Computed values

Q: What does HSE06 on r2SCAN geometries give for an O atom (bonded to 2 In and 1 Ga; 2.78 Å from the defect) at an O vacancy holding two H (charge +2; as one H on metal and a hydroxyl; the missing O was bonded to 3 In; nearest metals In at 1.8 Å, In at 2.3 Å, In at 2.3 Å, In at 3.2 Å and In at 3.6 Å) in amorphous InGaZnO_x (In/Ga/Zn molar ratio 10/1/1) (remark: such values missed their lab check; a learned potential made the glass)?
A: The quadrupole coupling C_Q of ¹⁷O is 5.94 MHz.

Q: What does HSE06 on r2SCAN geometries give for an O atom (bonded to 1 In and 2 Ga; 3.15 Å from the defect) at an O vacancy (charge +2; the missing O was bonded to 2 Ga and 1 Zn; nearest metals Ga at 1.9 Å, Zn at 1.9 Å, Ga at 2.0 Å, Zn at 3.2 Å and Zn at 3.3 Å) in non-crystalline InGaZnO$_{4}$ formed by cooling at 3 kelvin per picosecond (remark: such values missed their lab check; a learned potential made the glass)?
A: The quadrupole coupling C_Q of ¹⁷O is 6.05 MHz.

Q: What does HSE06 on r2SCAN geometries give for an O atom (bonded to 1 In, 2 Ga and 1 Zn at 1.90 to 2.13 Å) in amorphous In-Ga-Zn oxide (In:Ga:Zn = 2:2:1) (defect-free, quenched sample 8) (remark: such values missed their lab check; a learned potential made the glass)?
A: The quadrupole coupling C_Q of ¹⁷O is 2.19 MHz.

Task: estimate the HSE06 on r2SCAN geometries result for an O atom (bonded to 2 In and 1 Zn; 3.52 Å from the defect) at an O vacancy holding one H (charge -1; as H on metal; the missing O was bonded to 2 In and 1 Zn; nearest metals Ga at 1.1 Å, Zn at 1.8 Å, Zn at 2.0 Å, In at 3.3 Å and Zn at 3.4 Å) in amorphous InGaZnO_x (In/Ga/Zn molar ratio 3/1/1) (remark: such values missed their lab check; a learned potential made the glass; it may ionize in a larger cell; metals trap two of the electrons, and in HSE06 such forms are almost never as stable as charge +1).
Answer: quadrupole coupling C_Q of ¹⁷O 4.63 MHz